First-principles data

rhombohedral HgZnSSe (space group R3m, #160), -1% biaxial strain parallel to (0001) by GGA-PBEsol (remark: without LO-TO splitting) -> highest zone-center phonon 296 cm⁻¹